Simulation summary

With LDA, we obtain for a freestanding sheet of molybdenum trisulphide (MoS3) (strained -0.5% along both in-plane axes) (remark: doubtful: the cell may not be fully relaxed) a CBM depth below vacuum of 5.72 eV.